According to RPBE, Te diffusion in fcc Ag (bulk) (remark: the same calculation in r2SCAN missed its lab check) has an Em of the substitutional Te–Ag vacancy pair of 0.57 eV.